Calculated properties

holmium orthovanadate (HoVO4) in I4_1/a, No. 88 by PBEsol => maximum spin magnetic moment on a single atom 3.885 Bohr magnetons
Cu5Pd6Ta, (010) slab, about 12 Å thick ({110} on the underlying tetragonal axes), with Ag for the outermost Cu by HISS => density of states N(E) averaged over approximately EF ± 0.2 eV 0.231 states/eV per atom
BAl4PAs4 in Cm, No. 8 by HSE06 => calculated energy gap 1.21 eV
Pd5Co5Fe2 in C2/m, No. 12 by r2SCAN => density of states N(E) averaged over approximately EF ± 0.4 eV 0.693 states/eV per atom, spin polarization near the Fermi level -65.98 %, maximum spin magnetic moment on a single atom 3.254 Bohr magnetons
Ga2Rh2Sr in I4/mmm, No. 139, (100) facet, 6.5 Å film by SOGGA => density of states N(E) averaged over approximately EF ± 0.2 eV 0.384 states/eV per atom
La2YNi2B2N3 in I4/mmm by r2SCAN+rVV10 => density of states N(E) averaged over approximately EF ± 0.2 eV 0.444 states/eV per atom
In2Cu9Ti in C2/m, No. 12, neutral indium vacancy, 36-atom cell, from the pure elements by PET-MAD-S 1.6 (machine-learned potential) => energy of formation 1.48 eV
Ca4MnHgO6 in C2/m by HSE06 => calculated energy gap 1.77 eV
Zr4NiGa in P4/mcc by PBEsol => highest Γ-point phonon frequency of the simulation cell 241.6 cm^-1
Sc3P in Pnma, No. 62, hafnium substitutional on scandium (3-fold site), 1 in 24 by r2SCAN => cell parameter a 6.767 angstrom, unit-cell parameter b 8.437 angstrom, c lattice constant 5.762 angstrom, average of the 3 shortest interatomic distances from the doping site 2.721 angstrom, relative change in mean atomic volume -0.384 %
PdIr2Y4 in R-3m, No. 166, (10-11) facet, 4.1 Å film by HSE06 => calculated energy gap 0.00 eV
Ba2VN3 in Cmce, As substituting for N (site 2 of 3), 1 in 12 by r2SCAN => cell parameter a 5.929 angstrom, unit-cell parameter b 11.89 angstrom, c lattice constant 13.40 angstrom, average nearest-neighbor distance at the doped site 2.350 angstrom, relative change in mean atomic volume 6.712 %
La8SbP3Te4 in R-3m, No. 166, neutral tellurium vacancy (site 2 of 2), 32-atom cell, from the pure elements by r2SCAN+SOC (remark: doubtful: it includes the strain energy of another functional's geometry) => energy of formation 4.52 eV
ZrTa2WC4 in R3m, (11-20) surface, 6.3 Å film by r2SCAN => workfunction 3.85 eV
tetragonal potassium borohydride, (100) facet, 11.6 Å film by PBEsol => surface energy γ 0.23 J/m²
inverse Heusler CoFe2Ge, zirconium substitutional on cobalt, 1 in 8 by PBEsol (remark: doubtful) => net μ_spin per cell 39.67 Bohr magnetons